First-principles data

When Hf4NiSn [P4/mcc] is calculated with r2SCAN+rVV10, the volume per atom is 19.9 Å^3/atom. When a neutral Ga vacancy (site 2 of 4) in Ga6AsSb5 [R3] (24-atom cell) is calculated with AM05, the calculated occupied-unoccupied gap is 0.000 eV. When a (100)-oriented surface of In2AlPAs2 [I-4m2] (d_slab = 4.2 Å) is calculated with r²SCAN, the ionisation energy is 5.50 eV. When a sheet of NbMo2SSe5 [Cm] (1 layer) is calculated with rVV10, the energy of cleavage is 0.49 J/m^2. When substitutional Zr on the Sc site (ZrSc) (6-fold site) in Sc3Cu4Ge4 [C2/m] (sublattice concentration 1/9) is calculated with GGA-PBEsol, the average DOS within approximately ±0.4 eV of the Fermi level is 0.256 states/eV per atom. We ran r²SCAN on neutral W on the Li site (WLi) in Li2WF6 [P-31m] (relative to the pure elements, supercell of 27 atoms) and found that its ΔE_f is 9.20 eV. When Zr4Al [I4/m] is calculated with GGA-PBEsol, the lowest Γ-point phonon frequency excluding acoustic modes (imaginary reported as negative) is 47.64 cm-1. When LiLa3Ti4O12 [Cm] is calculated with HSE, the average DOS within approximately ±0.4 eV of the Fermi level is 0.237 states/eV per atom. We ran r²SCAN on YCuOS [P4/nmm] and found that its calculated energy gap is 1.95 eV. We ran HSE on the (100) surface of Sc4TiN4 [I4/m] (3.5 Å film) (remark: doubtful: it includes the strain energy of another functional's geometry) and found that its γ_surf is 1.73 J/m^2. We ran r²SCAN on Au substituting for Cu in CuSiO3 [Pmma] (1 in 6) (remark: not the ground state) and found that its total magnetic moment per cell is 4 Bohr magnetons and its largest local magnetic moment (spin contribution) is 0.724 Bohr magnetons. When Sb4SSeTe4 [R3m] is calculated with DFT-LDA, the calculated occupied-unoccupied gap is 0.169 eV. We ran HSE on a (101)-oriented surface of Mg2Pt4Pd2B [I4/mmm] (d_slab = 4.6 Å) and found that its workfunction is 5.30 eV. When substitutional Fe on the Pd site (FePd) in PdSiS3 [C2/m] (sublattice concentration 1/6) is calculated with DFT-LDA, the total magnetic moment per cell is 3.981 Bohr magnetons and the largest local magnetic moment (spin contribution) is 3.132 Bohr magnetons. When CaMgZn2Al [I-4m2] is calculated with r2SCAN+rVV10, the average DOS within approximately ±0.4 eV of the Fermi level is 0.452 states/eV per atom. We ran r²SCAN on a neutral native Ru interstitial (Ru_i) in RuTlTeO6 [P312] (supercell of 27 atoms) and found that its average DOS within approximately ±0.4 eV of the Fermi level is 0.338 states/eV per atom, its spin polarization P close to the Fermi level is -31.95 %, its total magnetic moment per cell is 4.344 Bohr magnetons and its largest local magnetic moment (spin contribution) is 1.028 Bohr magnetons.